Computed values

As measured, CNb (Fm-3m) has a formation enthalpy of -138.9 kJ/mol (298 K). CNb (P6₃/mmc) was studied in PBE, where its enthalpy of formation equals -0.5 eV atom⁻¹.